Calculated properties

According to revTPSS, ordered Cs<sub>0.5</sub>Rb<sub>0.5</sub>K<sub>2</sub>TeH (space group I4/mmm) (remark: doubtful: the cell and its end members may not have kept one structure) has an alloy formation enthalpy from the P4/mmm parent compounds RbK<sub>2</sub>TeH and CsK<sub>2</sub>TeH of -0.236 meV per atom.
According to DFT (PBEsol), MnBiSbO<sub>6</sub> (space group P312) (remark: doubtful) has a θ<sub>D</sub> from the mean sound velocity of 443.9 K.
According to DFT (PBEsol), alpha-PbO2-type CaCl<sub>2</sub> (remark: without LO-TO splitting) has a highest Γ-point phonon frequency of 253 cm⁻¹.
At the DFT (PBEsol) level, In<sub>4</sub>NP<sub>3</sub> (space group R3m) (biaxial ε<sub>∥</sub> = +1%, (0001) plane) shows a strain-induced change in total energy of 1.903 meV per atom and a mean in-plane stress σ<sub>∥</sub> (positive = tensile) of 1.351 GPa.
According to DFT (PBEsol), Rh<sub>2</sub>In<sub>2</sub>Sn (space group P-3m1) (biaxial ε<sub>∥</sub> = -3%, (0001) plane) has a calculated energy gap of 0.0 eV.
According to r2SCAN-L, Ti<sub>3</sub>C<sub>2</sub>N (space group I4/mmm) has a mean density of states in a window of roughly ±0.2 eV centred on E<sub>F</sub> of 0.269 states/eV per atom.
According to PET-OMAD-S (machine-learned potential), Zr4AuGe (space group I422) has a G<sub>H</sub> of 38.61 GPa, a VRH Young's modulus of 103.8 GPa, an elastic stiffness constant C<sub>11</sub> of 160.3 GPa, an elastic stiffness constant C<sub>12</sub> of 90.69 GPa, an elastic stiffness constant C<sub>13</sub> of 84.66 GPa and an elastic stiffness constant C<sub>33</sub> of 154.9 GPa.
According to r2SCAN+SOC, Ba<sub>4</sub>P<sub>2</sub>O (space group Cmce) (biaxial ε<sub>∥</sub> = -0.5%, (001) plane) has a strain-induced change in total energy of 0.299 meV per atom and a mean in-plane stress σ<sub>∥</sub> (positive = tensile) of -0.303 GPa.